DFT results

Within PBE+D3(BJ), TaSSe (P3m1) (remark: doubtful) is found to have a mean density of states in a window of roughly ±0.4 eV centred on E_F of 0.635 states/eV per atom.
As substituting for Se (As_Se) (site 1 of 4) in ReMoW2Se8 (Pmm2) (1 out of 16) was studied in r2SCAN+D3(BJ), where its mean density of states in a window of roughly ±0.4 eV centred on E_F equals 0.308 states/eV per atom.